Computed values

[HSE] 4H-SiC (P63mc), Se on C's site, 4H polytype, charge +1, spin 1/2, on the hexagonal site of C, about Cs symmetry, nucleus: Se with 4 Si at 2.24 to 2.35 Å, part of the defect, 2.35 Å from the atom with the most spin (remark: the isotropic part lacks core polarization; in a test radical the isotropic part was over 25% off the all-electron value): selenium-77 isotropic hfcc = 285 MHz, ⁷⁷Se dipolar hyperfine constant T (A∥ = A_iso + 2T) = 6.69 MHz